{"formula": "tetragonal Hf3Si2", "sg": "P4/mbm, tetragonal", "case": "isolated Ga solute atom", "xc": "DFT-r2SCAN", "ΔH_sol(Ga on Si site) [eV]": -0.55, "enthalpy of solution of Ga substituting for Si at the solubility limit [eV]": 0.14, "ΔV per Ga-for-Si substitution [Å3]": 2.6, "solute–vacancy binding energy of Ga substituting for Si [eV]": -0.08}